Calculated properties

In6BAsP2Sb4 (Cm) by r2SCAN => density 5.497 g/cm³, mean distance to the nearest neighbour 2.528 Å, lattice constant a 18.86 Å, lattice constant b 4.346 Å, lattice constant c 10.52 Å, β of the conventional cell 111.9 °
tetragonal PbSe8SrW2 (I-4) by HSE06 => density 5.985 g/cm³, mean distance to the nearest neighbour 2.449 Å, lattice constant a 6.503 Å, lattice constant c 16.98 Å, mean distance from the Se site to its first shell of neighbours 2.313 Å
Ti2GaC (R3m) by r2SCAN => density 5.402 g/cm³, mean distance to the nearest neighbour 2.284 Å, lattice constant a 3.059 Å, lattice constant c 20.20 Å, mean distance from the Ti site to its 3 nearest neighbours 2.105 Å
tetragonal La6N2Sn3 (I4/mmm) by r2SCAN => density 6.140 g/cm³, mean distance to the nearest neighbour 2.710 Å, lattice constant a 4.993 Å, lattice constant c 26.42 Å, mean distance from the N site to its 5 nearest neighbours 2.513 Å
orthorhombic ordered Cd0.2Hg0.4Zn0.4S (C2221) by r2SCAN => density 5.766 g/cm³, mean distance to the nearest neighbour 2.425 Å, lattice constant a 5.684 Å, lattice constant b 28.66 Å, lattice constant c 5.690 Å, mean distance from the Cd site to its 4 nearest neighbours 2.542 Å
TaPt2Al5 (I4/mmm) by r2SCAN => density 9.580 g/cm³, mean distance to the nearest neighbour 2.597 Å, lattice constant a 3.935 Å, lattice constant c 15.81 Å, mean distance from the Pt site to its 12 nearest neighbours 2.754 Å
Ca2CdAsSb (Cmc21) by PBEsol => density 4.784 g/cm³, mean distance to the nearest neighbour 2.825 Å, lattice constant a 4.419 Å, lattice constant b 16.32 Å, lattice constant c 7.496 Å, mean distance from the Ca site to its first shell of neighbours 3.260 Å
ZrTaGaC (P-3m1), P-3m1 order with 17% unlike pairs by r2SCAN => density 9.498 g/cm³, mean distance to the nearest neighbour 2.381 Å, lattice constant a 3.210 Å, lattice constant c 27.73 Å
cubic InNbRu2 (Fm-3m) by PBEsol => density 10.86 g/cm³, mean distance to the nearest neighbour 2.730 Å, lattice constant a 6.305 Å, mean distance from the In site to its 8 nearest neighbours 2.730 Å
tetragonal As2In4NSb (P-4m2) by r2SCAN => density 5.931 g/cm³, mean distance to the nearest neighbour 2.524 Å, lattice constant a 4.226 Å, lattice constant c 11.68 Å, mean distance from the N site to its 4 nearest neighbours 2.317 Å
triclinic CaGeHfO7Si (P1) by HSE06 => density 5.082 g/cm³, mean distance to the nearest neighbour 1.762 Å, lattice constant a 4.770 Å, lattice constant b 5.564 Å, lattice constant c 5.561 Å, mean distance from the Hf site to its 6 nearest neighbours 2.073 Å
In3AlNP3 (Amm2) by r2SCAN => density 4.648 g/cm³, mean distance to the nearest neighbour 2.333 Å, lattice constant a 3.848 Å, lattice constant b 7.963 Å, lattice constant c 11.15 Å, mean distance from the In site to its 4 nearest neighbours 2.457 Å
monoclinic ordered Sn1.5Si1.5P4 (Pm) by r2SCAN => density 3.461 g/cm³, mean distance to the nearest neighbour 2.311 Å, lattice constant a 9.934 Å, lattice constant b 3.750 Å, lattice constant c 10.13 Å, β of the conventional cell 119.0 °
rhombohedral BiLiO6Sc2 (R3), R3-ordered, unlike-pair fraction 12% by HSE06 => density 5.402 g/cm³, mean distance to the nearest neighbour 2.021 Å, lattice constant a 5.375 Å, lattice constant c 29.62 Å
tetragonal Hf2Rh3 (I4/mmm) by PBEsol => density 13.64 g/cm³, mean distance to the nearest neighbour 2.677 Å, lattice constant a 3.278 Å, lattice constant c 15.08 Å, mean distance from the Hf site to its 12 nearest neighbours 2.895 Å
trigonal Ga5InP4Sb2 (P3m1) by r2SCAN => density 4.809 g/cm³, mean distance to the nearest neighbour 2.421 Å, lattice constant a 4.056 Å, lattice constant c 20.13 Å, mean distance from the In site to its 4 nearest neighbours 2.593 Å
triclinic ordered AuBTe0.25S0.25Se1.5 (P1) by HSE06 => density 8.012 g/cm³, mean distance to the nearest neighbour 2.152 Å, lattice constant a 5.759 Å, lattice constant b 5.897 Å, lattice constant c 10.39 Å
Cs2RbTl3I6 (C2/m) by HSE06 => density 4.709 g/cm³, mean distance to the nearest neighbour 3.627 Å, lattice constant a 9.069 Å, lattice constant b 15.70 Å, lattice constant c 9.069 Å, β of the conventional cell 109.5 °
rhombohedral Cu2I6Te (R-3) by HSE06+D3 => density 5.030 g/cm³, mean distance to the nearest neighbour 2.579 Å, lattice constant a 7.350 Å, lattice constant c 21.51 Å, mean distance from the Cu site to its 6 nearest neighbours 3.285 Å
Mn2PtPd (Pmmm) by PBEsol (remark: not the ground state) => density 11.85 g/cm³, mean distance to the nearest neighbour 2.673 Å, lattice constant a 2.897 Å, lattice constant b 3.437 Å, lattice constant c 5.791 Å, mean distance from the Mn site to its 12 nearest neighbours 2.748 Å
Hf2TiSe3Te3 (P3m1) by r2SCAN+rVV10 => density 7.003 g/cm³, mean distance to the nearest neighbour 2.724 Å, lattice constant a 3.791 Å, lattice constant c 19.52 Å, mean distance from the Hf site to its 6 nearest neighbours 2.719 Å
hexagonal tungsten mononitride (WN) (P63mc) by r2SCAN => density 13.97 g/cm³, mean distance to the nearest neighbour 1.999 Å, lattice constant a 2.903 Å, lattice constant c 6.445 Å, shortest distance from W to another atom 1.999 Å; vs measured: WN (phase not stated): density 15940 kg/m³
rhombohedral C5MoNbSi3 (R3m) by PBEsol => density 4.799 g/cm³, mean distance to the nearest neighbour 1.924 Å, lattice constant a 3.128 Å, lattice constant c 40.80 Å, mean distance from the Nb site to its 4 nearest neighbours 2.072 Å
AgTlTe2 (I-42d) by r2SCAN => density 6.683 g/cm³, mean distance to the nearest neighbour 2.812 Å, lattice constant a 6.549 Å, lattice constant c 13.15 Å, mean distance from the Tl site to its 4 nearest neighbours 2.899 Å